Calculated properties

Q: What does PBE0-D3(BJ)//ωB97X-D3(BJ) give for the gas-phase dissociative electron attachment e⁻ + AlMe2Ph → AlMePh⁻ + CH3 (remark: not checked against measurements)?
A: The thermochemical threshold energy at 0 K is 2.42 eV.

Q: What does CCSD(T)//ωB97X-D3(BJ) give for dissociative electron ionisation of an isolated Si(O)H(OH) molecule into SiO(OH)⁺, atomic hydrogen and 2 outgoing electrons (remark: not checked against measurements)?
A: The thermochemical threshold energy at 0 K is 12.85 eV.

Q: What does ωB97M-V//ωB97X-D3(BJ) give for the gas-phase dissociative ionization e⁻ + GaMe2(tBu) → GaMe(tBu)⁺ + CH3 + 2 e⁻ (remark: not checked against measurements)?
A: The thermochemical threshold energy at 0 K is 8.92 eV.

Task: estimate the CCSD(T)//ωB97X-D3(BJ) result for the MoO + F⁺ + 2e⁻ channel in the electron ionization of gas-phase MoOF (remark: not checked against measurements; some of this molecule's thresholds have a large triples correction).
Answer: thermochemical threshold energy at 0 K 23.38 eV

Q: What does r2SCAN-D4//ωB97X-D3(BJ) give for the gas-phase dissociative ionization e⁻ + PBr → P + Br⁺ + 2 e⁻ (remark: not checked against measurements)?
A: The thermochemical threshold energy at 0 K is 14.76 eV.

Task: estimate the r2SCAN-D4//ωB97X-D3(BJ) result for Br⁻ formation from gaseous GeBr₂ by electron-induced ion-pair dissociation, leaving GeBr⁺ (remark: not checked against measurements).
Answer: thermochemical threshold energy at 0 K 7.58 eV

Q: What does B2GP-PLYP-D3(BJ)//ωB97X-D3(BJ) give for the gas-phase dissociative ionization e⁻ + SiH3(nPr) → SiH2(nPr) + H⁺ + 2 e⁻ (remark: not checked against measurements)?
A: The thermochemical threshold energy at 0 K is 17.42 eV.

Q: What does CCSD(T)//ωB97X-D3(BJ) give for the gas-phase dissociative electron attachment e⁻ + ReO(NMe2) → Re(NMe2)⁻ + O (remark: not checked against measurements; some of this molecule's thresholds have a large triples correction)?
A: The thermochemical threshold energy at 0 K is 6.14 eV.

Q: What does PBE0-D3(BJ)//ωB97X-D3(BJ) give for the gas-phase dissociative electron attachment e⁻ + Cu(acac)(CO) → Cu(CO)⁻ (as loosely held pieces) + acac (acac: acetylacetonato) (remark: not checked against measurements; a ground state's spin is unsure)?
A: The thermochemical threshold energy at 0 K is 3.68 eV.

Task: estimate the r2SCAN-D4//ωB97X-D3(BJ) result for Br⁻ formation from gaseous SiFBr₃ by electron-induced ion-pair dissociation, leaving SiFBr₂⁺ (remark: not checked against measurements).
Answer: thermochemical threshold energy at 0 K 8.54 eV

Task: estimate the CCSD(T)//ωB97X-D3(BJ) result for the RhOBr⁻ + Br dissociation channel of electron attachment to an isolated RhOBr₂ molecule (remark: not checked against measurements; some of this molecule's thresholds have a large triples correction).
Answer: thermochemical threshold energy at 0 K -0.50 eV

Q: What does ωB97M-V//ωB97X-D3(BJ) give for F⁻ formation from gaseous CH₂FCH₂ by electron-induced ion-pair dissociation, leaving C₂H₄⁺ (parent molecule: 2-fluoroethyl radical) (remark: not checked against measurements)?
A: The thermochemical threshold energy at 0 K is 8.92 eV.

Task: estimate the PBE0-D3(BJ)//ωB97X-D3(BJ) result for the gas-phase ion-pair formation e⁻ + InCl(OH)2 → In(OH)2⁺ + Cl⁻ + e⁻ (remark: not checked against measurements).
Answer: thermochemical threshold energy at 0 K 7.89 eV

Task: estimate the ωB97M-V//ωB97X-D3(BJ) result for the gas-phase ion-pair formation e⁻ + Mo(MeCp)(CO) → Mo(MeCp)⁻ + CO⁺ + e⁻ (remark: not checked against measurements; a ground state's spin is unsure).
Answer: thermochemical threshold energy at 0 K 15.41 eV

Task: estimate the r2SCAN-D4//ωB97X-D3(BJ) result for H⁻ formation from gaseous NH₂OH by electron-induced ion-pair dissociation, leaving H₂NO⁺ (parent molecule: hydroxylamine) (remark: not checked against measurements).
Answer: thermochemical threshold energy at 0 K 11.66 eV

Task: estimate the CCSD(T)//ωB97X-D3(BJ) result for the gas-phase dissociative ionization e⁻ + IMe → C4H5N2 (SMILES C[N+]1=[C-][N]C=C1) + CH3⁺ + 2 e⁻ (parent molecule: 1,3-dimethylimidazol-2-ylidene).
Answer: thermochemical threshold energy at 0 K 13.05 eV

Q: What does ωB97M-V//ωB97X-D3(BJ) give for the gas-phase dissociative electron attachment e⁻ + Ga(OiPr)2 → Ga(OiPr) + OiPr⁻ (remark: not checked against measurements)?
A: The thermochemical threshold energy at 0 K is -0.22 eV.

Task: estimate the B2GP-PLYP-D3(BJ)//ωB97X-D3(BJ) result for the gas-phase dissociative ionization e⁻ + WH2F2 → WH2F + F⁺ + 2 e⁻ (remark: not checked against measurements; a ground state's spin is unsure).
Answer: thermochemical threshold energy at 0 K 23.20 eV

Q: What does B2GP-PLYP-D3(BJ)//ωB97X-D3(BJ) give for the gas-phase dissociative ionization e⁻ + MnI(CO)3 → Mn(CO)3 + I⁺ + 2 e⁻ (remark: not checked against measurements; includes a large, rough spin-orbit shift; a ground state's spin is unsure; spin-contaminated)?
A: The thermochemical threshold energy at 0 K is 14.01 eV.

Task: estimate the CCSD(T)//ωB97X-D3(BJ) result for Br⁻ formation from gaseous CoBr₃ by electron-induced ion-pair dissociation, leaving CoBr₂⁺ (remark: not checked against measurements; some of this molecule's thresholds have a large triples correction; a ground state's spin is unsure).
Answer: thermochemical threshold energy at 0 K 8.27 eV

Q: What does CCSD(T)//ωB97X-D3(BJ) give for the gas-phase ion-pair formation e⁻ + InCl2I → InCl2⁺ + I⁻ + e⁻ (remark: not checked against measurements)?
A: The thermochemical threshold energy at 0 K is 7.79 eV.

Task: estimate the r2SCAN-D4//ωB97X-D3(BJ) result for the gas-phase dissociative ionization e⁻ + SnCl2(NMe2)2 → SnCl(NMe2)2⁺ + Cl + 2 e⁻ (remark: not checked against measurements; a ground state's spin is unsure).
Answer: thermochemical threshold energy at 0 K 10.62 eV

Task: estimate the B2GP-PLYP-D3(BJ)//ωB97X-D3(BJ) result for the gas-phase dissociative electron attachment e⁻ + SiF → Si⁻ + F (remark: not checked against measurements).
Answer: thermochemical threshold energy at 0 K 4.78 eV

Q: What does PBE0-D3(BJ)//ωB97X-D3(BJ) give for the gas-phase dissociative ionization e⁻ + B(allyl)Me2 → BMe2⁺ + allyl + 2 e⁻ (remark: not checked against measurements)?
A: The thermochemical threshold energy at 0 K is 9.63 eV.